Q: What does r²SCAN give for orthorhombic Pt3Ge2 in Pnma?
A: The total magnetic moment per atom is 0.00 μB/atom.

Task: estimate the r²SCAN result for orthorhombic TaAsO4 in Pca2_1.
Answer: total magnetic moment per atom 0.00 μB/atom

Task: estimate the r²SCAN result for trigonal Sr3MgGe5O14 in P321.
Answer: total magnetic moment per atom 0.00 μB/atom

Q: What does r²SCAN give for orthorhombic As2O5 in Pnma?
A: The total magnetic moment per atom is 0.00 μB/atom.

Task: estimate the r2SCANh result for tetragonal ordered In0.2Al0.8N in I-4.
Answer: total magnetic moment per atom 0.00 μB/atom

Q: What does PBEsol give for cubic YBe2F7 in Pa-3?
A: The total magnetic moment per atom is 0.00 μB/atom.

Q: What does r2SCAN+rVV10 give for monoclinic SbB3N3F3 in P2_1?
A: The total magnetic moment per atom is 0.00 μB/atom.

Task: estimate the r2SCAN+rVV10 result for rhombohedral Cs11O3Te2 in R-3c.
Answer: total magnetic moment per atom 0.00 μB/atom

Q: What does PBEsol give for hexagonal TiMo2In2C2 in P6_3/mmc?
A: The total magnetic moment per atom is 0.00 μB/atom.

Q: What does r2SCAN+rVV10 give for triclinic C16H19 in P-1?
A: The total magnetic moment per atom is 0.00 μB/atom.

Task: estimate the rev-vdW-DF2 result for orthorhombic Lu3Ru2In in Cmcm.
Answer: total magnetic moment per atom 0.00 μB/atom

Task: estimate the r²SCAN result for LaSiN2 in Cmce.
Answer: total magnetic moment per atom 0.00 μB/atom